Simulation summary

## PdCdAs (space group I4/mmm)
linear response in r2SCAN results
λe-ph: 0.35